DFT results

wurtzite AlN (P63mc), Be on Al's site next to Si on Al's site, charge +1, spin 1/2, about Cs symmetry, nucleus: Al with 4 N at 1.87 to 1.90 Å, 1.89 Å from the atom with the most spin, mean of 2 alike by PBEsol on HSE06 geometries (remark: the isotropic part lacks core polarization) -> isotropic hyperfine parameter a for ²⁷Al -21.4 MHz, axial part b of the aluminum-27 hyperfine interaction (A∥ = A_iso + 2b) 0.72 MHz